## α-aluminium oxide, complex formed by zinc at the aluminum position and zinc at the aluminum position, charge +1, spin 3/2, about C1 symmetry, nucleus: O with 3 Al at 1.89 to 1.96 Å and 1 Zn at 2.14 Å, 2.48 Å from the atom with the most spin
PBEsol on HSE06 geometries results
remark: the ground state is unsure
¹⁷O hyperfine coupling (Axx + Ayy + Azz)/3: -6.41 MHz
anisotropic ¹⁷O hyperfine coupling constant b (A∥ = a + 2b): -14.7 MHz
eQV_zz/h at the ¹⁷O nucleus: -4.19 MHz
integrated spin magnetization in the atom's Voronoi volume: 0.280 electrons

## m-hafnium dioxide, interstitial iridium atom, charge 0, spin 1/2, about C1 symmetry, nucleus: O with 1 Ir at 2.08 Å and 3 Hf at 2.14 to 2.16 Å, 2.08 Å from the atom with the most spin
HSE06 hybrid DFT results
remark: this charge is never the stable one
¹⁷O hyperfine coupling (Axx + Ayy + Azz)/3: -4.86 MHz
anisotropic ¹⁷O hyperfine coupling constant b (A∥ = a + 2b): -2.38 MHz
eQV_zz/h at the ¹⁷O nucleus: -4.07 MHz
asymmetry parameter η: 0.49
integrated spin magnetization in the atom's Voronoi volume: 0.014 electrons
PAW-sphere p spin population of the atom: 0.003 electrons